Simulation summary

Within MACE-MPA-0 (machine-learned potential), rhombohedral AuBrCa2O2 in R-3m, no. 166 is found to have a modulus of rigidity (Hill average) of 22.23 GPa, a Young's modulus (Voigt–Reuss–Hill average) of 59.06 GPa, a C11 of 93.51 GPa, a C12 of 48.16 GPa, a C13 of 31.60 GPa and a C33 of 107.1 GPa.
Mg6Pd5Sn in Immm was studied in PET-OMAD-S (machine-learned potential) (remark: doubtful: it relaxed to a cell whose proportions differ from the given one's by over 8%), where its modulus of rigidity (Hill average) equals 28.10 GPa, its Young's modulus (Voigt–Reuss–Hill average) equals 76.27 GPa, its ν_VRH equals 0.357, its polycrystalline longitudinal sound velocity equals 4.354 km s⁻¹, its aggregate shear-wave velocity VS equals 2.052 km s⁻¹ and its θD from elastic constants equals 270.0 K.
Within PET-OMat-S (machine-learned potential), orthorhombic Co2IrTaV in Cmmm, no. 65 is found to have a modulus of rigidity (Hill average) of 90.60 GPa, a Young's modulus (Voigt–Reuss–Hill average) of 241.1 GPa, an ω_max(Γ) of the simulation cell of 335.4 cm-1, an enthalpy of mixing ΔH_mix from the P4/mbm end members Ta2IrCo2 and V2IrCo2 of 23.01 meV/atom, a ν_VRH of 0.331 and a polycrystalline longitudinal sound velocity of 5.139 km s⁻¹.
trigonal Co7Rh2Ru3 in P3m1, no. 156 was studied in MACE-MPA-0 (machine-learned potential), where its modulus of rigidity (Hill average) equals 115.8 GPa, its Young's modulus (Voigt–Reuss–Hill average) equals 296.5 GPa, its C11 equals 408.7 GPa, its C12 equals 155.7 GPa, its C13 equals 121.3 GPa and its C33 equals 408.3 GPa.
RbNaPb2As2 in Cm was studied in PET-MAD-S 1.6 (machine-learned potential), where its modulus of rigidity (Hill average) equals 14.20 GPa, its Young's modulus (Voigt–Reuss–Hill average) equals 35.47 GPa, its ν_VRH equals 0.249, its polycrystalline longitudinal sound velocity equals 2.693 km s⁻¹, its aggregate shear-wave velocity VS equals 1.556 km s⁻¹ and its θD from elastic constants equals 162.4 K.
rhombohedral ordered InTe0.5Se0.5 in R-3m, no. 166 was studied in MACE-MPA-0 (machine-learned potential), where its modulus of rigidity (Hill average) equals 15.58 GPa, its Young's modulus (Voigt–Reuss–Hill average) equals 41.04 GPa, its C11 equals 59.04 GPa, its C12 equals 27.23 GPa, its C13 equals 28.43 GPa and its C33 equals 50.78 GPa.
trigonal HgMgTe6Zn4 in P3m1, no. 156 was studied in PBEsol, where its modulus of rigidity (Hill average) equals 18.40 GPa, its Young's modulus (Voigt–Reuss–Hill average) equals 48.62 GPa, its C11 equals 70.68 GPa and its C12 equals 34.09 GPa.
hexagonal Ge2Pd3SiTi3 in P-62m, no. 189 was studied in PET-MAD-S 1.6 (machine-learned potential), where its modulus of rigidity (Hill average) equals 74.83 GPa, its Young's modulus (Voigt–Reuss–Hill average) equals 194.1 GPa, its C11 equals 257.2 GPa, its C12 equals 97.20 GPa, its C13 equals 126.1 GPa and its C33 equals 218.3 GPa.
Within PET-OMat-S (machine-learned potential), monoclinic As4CoFeRh2 in Cc, no. 9 is found to have a modulus of rigidity (Hill average) of 63.45 GPa, a Young's modulus (Voigt–Reuss–Hill average) of 166.9 GPa, an ω_max(Γ) of the simulation cell of 289.9 cm-1, an enthalpy of mixing ΔH_mix from the Pmn21 end members CoRhAs2 and FeRhAs2 of -4.211 meV/atom, a ν_VRH of 0.315 and a polycrystalline longitudinal sound velocity of 5.189 km s⁻¹.
Within MACE-MPA-0 (machine-learned potential), monoclinic Ag2AuIn2Pd2 in C2/m, no. 12 is found to have a modulus of rigidity (Hill average) of 21.04 GPa, a Young's modulus (Voigt–Reuss–Hill average) of 58.30 GPa, a ν_VRH of 0.385, a polycrystalline longitudinal sound velocity of 3.195 km s⁻¹, an aggregate shear-wave velocity VS of 1.380 km s⁻¹ and a θD from elastic constants of 176.0 K.
tetragonal Fe2Ni2PdPt in P4/mmm, no. 123 was studied in EAM (force field) (remark: doubtful: it relaxed to a cell whose proportions differ from the given one's by over 8%), where its modulus of rigidity (Hill average) equals 41.68 GPa, its Young's modulus (Voigt–Reuss–Hill average) equals 115.6 GPa, its C11 equals 229.4 GPa, its C12 equals 139.4 GPa, its C13 equals 167.8 GPa and its C33 equals 165.4 GPa.
Within PET-MAD-S 1.6+D3(BJ) (machine-learned potential), chalcopyrite In0.5Ga0.5Sb is found to have a modulus of rigidity (Hill average) of 24.67 GPa, a Young's modulus (Voigt–Reuss–Hill average) of 62.89 GPa, a C11 of 68.96 GPa, a C12 of 35.82 GPa, a C13 of 35.64 GPa and a C33 of 66.88 GPa.